First-principles data

EAM (force field) run on tetragonal Ag4Cu (101) surface in P4/mmm, No. 123, 8.4 Å slab finished: surface energy = 1.03 J/m²
DFT (LDA) run on triclinic CaCO3 (001) surface in P-1, No. 2, 6.2 Å slab (remark: doubtful: it includes the strain energy of another functional's geometry) finished: surface energy = 0.58 J/m² [experiment: CaCO3 (R-3c): surface energy 0.23 J/m² (experimental)]
DFT-PBEsol run on tetragonal FeIr4Zn (101) surface in P4/mmm, No. 123, 10.5 Å slab (remark: not the ground state) finished: surface energy = 2.67 J/m²
PET-MAD-S 1.6 (machine-learned potential) run on orthorhombic ScGaAl (100) surface in Pnma, No. 62, 9.9 Å slab finished: surface energy = 1.68 J/m²
DFT (r2SCAN) run on cubic SnPo (110) surface in F-43m, No. 216, 12.7 Å slab (remark: doubtful: the cells may differ in a second way, such as a distortion that only some of them made, so their differences needn't come from the stated change) finished: surface energy = 0.00 J/m²
DFT-PBEsol run on CaCo4Sn6 in I-42m, (001) surface, 13.9 Å film finished: surface energy = 1.15 J/m²
DFT (r2SCAN) run on orthorhombic NbPtSi (110) surface in Pnma, No. 62, 6.6 Å slab finished: surface energy = 2.31 J/m²
r2SCAN+D3(BJ)-ATM+SOC run on tetragonal Ag9Cu (110) surface in P4/m, No. 83, 13.5 Å slab (remark: doubtful: it includes the strain energy of another functional's geometry) finished: surface energy = 1.37 J/m²
SevenNet-0 (machine-learned potential) run on cotunnite HfO2 (010) surface, 8.2 Å slab finished: surface energy = 1.13 J/m²
LAK run on cubic Rb2PdI6 (111) surface, 6.4 Å slab (remark: doubtful: it includes the strain energy of another functional's geometry) finished: surface energy = 0.10 J/m²
r2SCAN+D3(BJ) run on monoclinic AgOF (010) surface in C2/m, No. 12, 4.8 Å slab finished: surface energy = 0.31 J/m²
DFT-PBEsol run on monoclinic Nb4VC5 (110) surface in C2/m, No. 12, 11.8 Å slab finished: surface energy = 3.33 J/m²
DFT-PBEsol run on Mg3YCu3 in P63/m, (0001) surface, 8.7 Å film finished: surface energy = 1.06 J/m²
optB88-vdW run on C54 TiGe2 in Fddd, (001) surface, 10.9 Å film finished: surface energy = 1.58 J/m²
WC run on IrCu2 in P-3m1, (0001) surface, 12.6 Å film (remark: doubtful: it includes the strain energy of another functional's geometry) finished: surface energy = 1.95 J/m²
r2SCAN+SOC run on monoclinic Ca2C2At (010) surface in C2/c, No. 15, 8.5 Å slab (remark: doubtful: it includes the strain energy of another functional's geometry) finished: surface energy = 0.65 J/m²
DFT (LDA) run on Bi3AsTe3 in P21/m, (010) surface, 8.6 Å film (remark: doubtful: it includes the strain energy of another functional's geometry) finished: surface energy = 0.36 J/m²
SevenNet-l3i5 (machine-learned potential) run on Co2Ge in P4/nmm, (001) surface, 11.7 Å film finished: surface energy = 1.21 J/m²
DFT (LDA) run on tetragonal Ti5MoCu2 (100) surface in I4/mmm, No. 139, 11.1 Å slab (remark: doubtful: it includes the strain energy of another functional's geometry) finished: surface energy = 2.21 J/m²
DFT-PBEsol run on cubic Pd2Ni6N (111) surface in Fm-3m, No. 225, 4.2 Å slab finished: surface energy = 2.03 J/m²
hybrid DFT (HSE06) run on SrZnBiH in P3m1, (11-20) surface, 9.0 Å film finished: surface energy = 0.50 J/m²
MACE-MPA-0 (machine-learned potential) run on monoclinic TiSiO4 (010) surface in P21/c, No. 14, 8.8 Å slab finished: surface energy = 0.76 J/m²
hybrid DFT (HSE06) run on orthorhombic Cs2HgClBr3 (100) surface in Immm, No. 71, 8.2 Å slab finished: surface energy = 0.12 J/m²
DFT (LDA) run on tetragonal LaYAgAl (110) surface in P4mm, No. 99, 10.1 Å slab (remark: doubtful: it includes the strain energy of another functional's geometry) finished: surface energy = 1.11 J/m²
SG4 run on rhombohedral Cd4S3Te (11-20) surface in R3m, No. 160, 4.2 Å slab (remark: doubtful: it includes the strain energy of another functional's geometry) finished: surface energy = 0.23 J/m²
DFT (LDA) run on MoSi2-type OsAl2 (100) surface, 9.5 Å slab (remark: doubtful: it includes the strain energy of another functional's geometry) finished: surface energy = 3.20 J/m²
hybrid DFT (HSE06) run on hexagonal ZrAuCu (11-20) surface in P-6m2, No. 187, 6.7 Å slab (remark: doubtful: it includes the strain energy of another functional's geometry) finished: surface energy = 1.87 J/m²
hybrid DFT (HSE06) run on hexagonal Al2O3 (10-10) surface in P63/mmc, No. 194, 5.2 Å slab finished: surface energy = 1.28 J/m² [experiment: Al2O3 (phase not stated): mean surface energy 0.905 J/m² (polycrystal)]
hybrid DFT (HSE06) run on tetragonal Ti2MoFe (110) surface in P4/mmm, No. 123, 8.5 Å slab (remark: doubtful: it includes the strain energy of another functional's geometry) finished: surface energy = 2.76 J/m²
PET-OMat-S (machine-learned potential) run on monoclinic Pd4Au2Cu5 (100) surface in C2/m, No. 12, 12.8 Å slab finished: surface energy = 1.51 J/m²
GAM run on AgCu5Zn4 in P4/mmm, (110) surface, 8.3 Å film (remark: doubtful: it includes the strain energy of another functional's geometry) finished: surface energy = 1.10 J/m²
DFT (r2SCAN) run on cubic BaPdSn (001) surface in P213, No. 198, 14.2 Å slab (remark: doubtful: it includes the strain energy of another functional's geometry) finished: surface energy = 0.79 J/m²